Computed values

compound; space group; theory; remark; computed E_g [eV]
ZrRuRh2B; P4/mmm; HSE06; -; 0.00
La2AlNiO6; C2/m; PBEsol+SOC; doubtful: the gap is so narrow that the bands may be crossed or inverted; 0.07